Formula & Symmetry & Case & Functional & Remark & Result \\
\hline
bilayer of α-In2Se3 (fourfold side down) in AbBcA BaAcB stacking & - & stacking sequence read from the bottom up, capital letters denote anions & HSE06 on r2SCAN+rVV10 geometries & not checked against measurements; a layer's own planes slip at some shifts, so it may keep its form only by symmetry & calculated E$_{gap}$ 0.20 eV \\
vacancy-compensated N-doped HfO$_{2}$ (monoclinic, P21/c) with 3.12% N on anion sites and 1.56% vacancies on O sites & - & Hf$_{32}$O$_{61}$N$_{2}$ periodic cell, no epitaxial constraint, relaxed lattice & HSE06 hybrid DFT & not checked against measurements & calculated E$_{gap}$ (counting any defect levels) 5.06 eV \\
zinc blende AlN with Zn on 8.33% of the cation sites and Hf on 8.33% of the cation sites & - & stress-free, one quasi-random Al40Zn4Hf4N48 cell & r2SCAN meta-GGA & the same calculation in HSE06 missed its lab check & calculated E$_{gap}$ (counting any defect levels) 2.40 eV \\
SmAlO3 & Pnma & - & DD-PBE0 on r2SCAN+rVV10 geometries & 4f levels left out & calculated E$_{gap}$ 6.50 eV \\
polar o-phase of ZrO$_{2}$ (Pca2₁) & - & at its own relaxed lattice constants & DFT-LDA & - & calculated E$_{gap}$ 3.90 eV \\
(011) boundary between two Pca21 HfO$_{2}$ domains whose polarizations differ by 90° and meet head to tail & - & a twin that exchanges b and c, by the operation (a,c,-b) & HSE06 on r2SCAN+rVV10 geometries & not checked against measurements & calculated E$_{gap}$ (of a single domain, on the supercell's k-mesh) 6.10 eV; calculated E$_{gap}$ (with the walls, on the supercell's k-mesh) 5.62 eV; ΔE$_{VBM}$ relative to a single domain 0.08 eV; conduction band edge relative to a single domain's -0.40 eV; size of the potential step across the wall 0.41 eV \\
barium-doped HfO$_{2}$, antipolar orthorhombic phase (Pbca), 3.12% of cation sites doped, 1.56% of oxygen sites vacant as compensation & - & ε$_{xx}$ = ε$_{yy}$ = -3% referred to the polar phase's (001) plane, this phase's own lowest-energy orientation, one SQS realization, Hf$_{31}$BaO$_{63}$ & DFT (PBEsol) & not checked against measurements & calculated E$_{gap}$ (counting any defect levels) 4.09 eV \\
Ga-doped wurtzite Al$_{0.67}$Sc$_{0.33}$N with Ga on 8.33% of cation sites & - & (0001) film, -2% biaxial strain, one Al$_{28}$Sc$_{16}$Ga$_{4}$N$_{48}$ SQS, lowest-barrier unconstrained switching path found, 48 f.u. & HSE06 on r2SCAN+rVV10 geometries & - & calculated E$_{gap}$ (at the transition state) 4.38 eV \\